DFT results

DFT (PBEsol) run on Al₆BSb₇ (R3m) finished: frequency of the lowest Γ-point optical mode (negative values denote imaginary frequencies) = 28.35 cm⁻¹
r2SCAN meta-GGA run on scandium rhodium germanide ScRh₂Ge₂ (I4/mmm) finished: volume per atom = 16.6 Å³ per atom
vdW-DF-cx run on FeGa (P6/mmm) finished: net magnetization = 0.87 μB/atom
r2SCAN meta-GGA run on palladium cadmium fluoride PdCdF₆ (R-3) finished: calculated band gap = 2.37 eV
TM run on strontium copper palladium chloride Sr₂CuPdCl₈ (Fmmm) (remark: not the ground state) finished: volume per atom = 24.7 Å³ per atom
DFT (PBEsol) run on Sb4AlNAs4 (I-4), +0.5% uniaxial strain along [110] finished: D(E) averaged from about 0.2 eV below to about 0.2 eV above EF = 0.199 states/eV per atom, strain-induced change in total energy = 0.050 meV per atom, tension-positive uniaxial stress = 0.160 GPa
DFT (PBEsol) run on Nb₂Mo intermetallic (I4/mmm) finished: elastic stiffness c13 = 142.0 GPa, elastic stiffness c33 = 325.1 GPa, elastic stiffness c44 = 42.12 GPa, direction-averaged Drude plasma frequency = 7.803 eV, free-carrier plasma energy in the ab plane = 8.128 eV, ħω_p,c = 7.109 eV
r2SCAN meta-GGA run on NbRh2Al3 (P4/mmm) finished: lattice parameter a = 2.950 Å, unit-cell edge length c = 9.889 Å, crystal density = 7.325 g/cm^3, mean nearest-neighbour distance = 2.612 Å, average distance d_avg from Rh to the 8 nearest atoms = 2.568 Å
MACE-MPA-0+D3(BJ) (machine-learned potential) run on CaPbCdO₂I₂ (Cm) finished: shear modulus (VRH average) = 16.05 GPa, isotropic Young's modulus in the Voigt–Reuss–Hill (VRH) scheme = 41.57 GPa, highest zone-center phonon frequency of the computed cell = 463.9 cm⁻¹, Poisson's ratio (Voigt–Reuss–Hill average) = 0.295, aggregate compressional wave velocity VP = 2.975 km/s, transverse sound velocity vt of the polycrystalline aggregate = 1.604 km/s
RPA@r2SCAN run on potassium strontium iridium hydride KSrIrH₆ (F-43m) finished: formation energy per atom = -0.55 eV/atom
DFT (PBEsol) run on RbMgAsBr₃Cl₃ (P1) (remark: doubtful) finished: orientationally averaged effective hole mass (harmonic average) = 4.084 m0
r2SCAN+SOC run on lanthanum copper gallium germanide LaCu₂GaGe (I4mm), in the unit cell of LaRh₂GaGe finished: D(E) averaged from about 0.2 eV below to about 0.2 eV above EF = 0.366 states/eV per atom
DFT (PBEsol) run on Sc₄InC₂S (P-6m2) finished: frequency of the lowest Γ-point optical mode (negative values denote imaginary frequencies) = 64.21 cm⁻¹, ρph(300 K) in the ab plane = 27.48 μΩ cm, phonon-limited electrical resistivity ρc at 300 K = 2061 μΩ cm, electron-phonon coupling constant λ = 0.277, electronic mean free path ℓ at 300 K = 8.147 nm
DFT (PBEsol) run on magnesium lanthanum nitride MgLa₃N (Pm-3m) finished: calculated band gap = 0.00 eV
BEEF-vdW run on L12 Ni₃Si, sheared by +6.75% between the [110] and [001] axes finished: frequency of the lowest Γ-point optical mode (negative values denote imaginary frequencies) = 171.6 cm⁻¹
optPBE-vdW run on TiNb3Mo2C3 (P3m1) finished: formation energy per atom = -0.46 eV/atom
DD-RSH-CAM run on MgCdZn₄Se₂Te₄ (C222), sheared by +2.4% between the [100] and [010] axes finished: calculated band gap = 2.38 eV
DFT-LDA run on Mg₃PdZn₂ intermetallic (P4/mmm) (remark: doubtful: it includes the strain energy of another functional's geometry) finished: formation energy per atom = -0.31 eV/atom
r2SCAN meta-GGA run on Rh₂CuV intermetallic (Fm-3m) finished: volume per atom = 13.0 Å³ per atom
DFT (PBEsol) run on ZnAsTe (Pmn2₁) finished: D(E) averaged from about 0.2 eV below to about 0.2 eV above EF = 0.390 states/eV per atom, direction-averaged Drude plasma frequency = 4.773 eV, ρ0λ averaged over transport directions = 15.96 10⁻¹⁶ Ω m²
DFT (PBEsol) run on A15 Nb3Ge (Pm-3n), +3% uniaxial strain along [001], other dimensions held (remark: doubtful) finished: strain-induced change in total energy = 8.542 meV per atom
MS-PBEl run on CaCuO2 (P4/mmm) finished: D(E) averaged from about 0.2 eV below to about 0.2 eV above EF = 0.173 states/eV per atom, Fermi-surface average of vF = 6.878 10⁵ m/s
r2SCAN meta-GGA run on sodium mercury telluride Na₂HgTe₂ (I4/mmm) finished: crystal density = 4.529 g/cm^3, mean nearest-neighbour distance = 2.868 Å, lattice parameter a = 4.577 Å, unit-cell edge length c = 17.57 Å, mean first-shell distance ⟨R⟩ for the Te site = 2.617 Å
PET-OMAD-S (machine-learned potential) run on YPd₂Al intermetallic (P6₃/mmc), pressure: 9 GPa (remark: without LO-TO splitting) finished: maximum zone-center phonon frequency (no LO-TO splitting) = 328 cm⁻¹